{"formula": "Ti3MoN4", "sg": "#221", "xc": "DFT-r2SCAN", "shear modulus [GPa]": 166, "Young's modulus [GPa]": 422}